Computed values

According to DFT (r2SCAN), the Au-Al compound Au7Al (#139) has a density of 17.01 g/cm³, a mean distance to the nearest neighbour of 2.849 Å, a lattice constant a of 4.108 Å, a lattice constant c of 16.26 Å and a mean distance from the Au site to its 12 nearest neighbours of 2.901 Å.
According to DFT (r2SCAN), the lithium manganese antimonide LiMnSb (#129) (remark: not the ground state; doubtful) has an energy of formation of -0.41 eV per atom.